First-principles data

Calculations on Co2Pt3 in R-3m, rhombohedral with PET-OMat-S (machine-learned potential) (remark: without LO-TO splitting) yield a highest-frequency Γ mode without LO–TO splitting of 264 1/cm.